Calculated properties

When Ga segregated at the Σ9 (221)[1-10] symmetric tilt grain boundary in fcc Al (most stable site, one solute atom per 0.96 nm²) is calculated with r2SCAN, the nearest Al neighbor distance of the Ga solute is 2.65 Å and the atomic volume of the Ga solute (Voronoi) is 16.9 Å^3.